1. BHSe (space group C2/m): r²SCAN+rVV10 ΔHf -0.09 eV per atom
2. Na4InSbO6 (space group No. 5): r2SCAN ΔHf -1.87 eV per atom